DFT results

| formula | symmetry | system | method | result |
|---|---|---|---|---|
| hexagonal Ga₄CaSr | #191 | - | r²SCAN | net magnetic moment μ 0.00 μB/atom |
| Cs4BeBiSb | R3m | - | HSE | calculated smallest direct gap 1.65 eV; calculated band gap in the presence of spin-orbit coupling 1.29 eV |
| monoclinic Cu₂B₂SeS₃ | #5 | - | r²SCAN | density ρ 4.57 g/cm³; signed distance to the hull of all other phases (positive above) 21 meV atom⁻¹; E_coh 4.31 eV per atom |
| stannite Cu2ZnSiTe4 | I-42m | temperature: 300 | derived from AMSET without the carriers' screening of phonons (r2SCAN's bands fitted to HSE06's, with spin-orbit coupling), and from the phonons' Boltzmann equation (r2SCAN) | p-type zT_max at 600 K with κ_lat extrapolated from 300 K 0.38 |